Computed values

B2GP-PLYP-D3(BJ)//ωB97X-D3(BJ) predicts that the gas-phase dissociative electron attachment e⁻ + NbF5(NHMe2) → NbF4(NHMe2) + F⁻ (remark: not checked against measurements) has a thermochemical threshold energy at 0 K of 2.11 eV.